Calculated properties

compound & symmetry & system & theory & remark & result \\
\hline
PdZr2Sb3 & P-4m2, #115 & neutral vacant Pd site, 24 atoms per supercell & r²SCAN & - & mean radial shift ⟨Δr⟩ of the defect's first neighbours (negative if inward) 0.023 angstrom; largest host-atom relaxation distance 0.044 angstrom \\
ordered In0.5Ga0.5S & I4/mcm, #140 & Cd-on-Ga substitution, 1 of 8 replaced & r²SCAN+D4 & - & substitutional energy 1.10 eV \\
BiTl2ScS4 & P2/m, #10 & Ge-on-Bi substitution, 1 of 4 replaced & r²SCAN+SOC & - & substitutional energy 0.67 eV \\
WSSe & Pmma & - & rVV10 & doubtful & me* 0.55 m_e \\
4H-zinc sulphide & - & Ge-on-S substitution (site 1 of 2), 1 of 16 replaced & GGA-PBEsol & - & substitutional energy 4.03 eV \\
InBi3S6 & Cm, #8 & Si-on-Bi substitution (site 3 of 3), 1 of 9 replaced & PET-OMat-S (machine-learned potential) & doubtful: it includes the strain energy of another functional's geometry & substitutional energy 0.35 eV \\
Sn5Ge7 & P-4m2 & In substituting for Ge (site 4 of 4), 1 in 14 & PET-OMAD-S (machine-learned potential) & - & substitutional energy 0.42 eV \\
TaCu2KSe4 & Pm, #6 & neutral O interstitial, 32 atoms per supercell & DD-r²SCANH & - & calculated max. energy gap near EF 2.836 eV; calculated HOMO-LUMO gap 2.836 eV \\